Within LAK on r2SCAN geometries, the metal atom (of those within 4 Å) whose 1s level changes most at an O vacancy (charge +2) in amorphous InGaZnO_x (In/Ga/Zn molar ratio 2/1/2) (remark: such values missed their lab check; a learned potential made the glass; some sites include a lasting rearrangement of the glass) is found to have a size of the quadrupole coupling C_Q of ⁷¹Ga (mean over 4 sites where that is Ga) of 22.7 MHz, a size of the quadrupole coupling C_Q of ⁷¹Ga (lowest of 4 sites where that is Ga) of 18.0 MHz, a size of the quadrupole coupling C_Q of ⁷¹Ga (highest of 4 sites where that is Ga) of 35.0 MHz and a scatter (1σ) of the size of the quadrupole coupling C_Q of ⁷¹Ga (over 4 sites where that is Ga) of 8.2 MHz.